Computed values

DFT-r2SCAN predicts that an O atom (bonded to 2 In and 1 Zn; 3.53 Å from the defect) at an O vacancy (charge 0; the missing O was bonded to 1 In, 1 Ga and 2 Zn; nearest metals Zn at 1.7 Å, Ga at 1.8 Å, Zn at 2.3 Å, In at 2.4 Å and Zn at 2.9 Å) in amorphous InGaZnO$_{4}$ generated with a cooling rate of 3 K/ps (remark: such values missed their lab check; a learned potential made the glass) has an electric quadrupole coupling constant C_Q of the O-17 nucleus of 4.09 MHz and an electric field gradient asymmetry parameter of 0.66.
RPA@r2SCAN on r2SCAN+rVV10 geometries predicts that non-polar orthorhombic (Pbcn) HfO2 (clamped to the polar phase's (001) plane at +2% biaxial strain, in its own lowest orientation) (remark: not checked against measurements) has an energy relative to the polar orthorhombic Pca2_1 film of 114.2 meV per formula unit.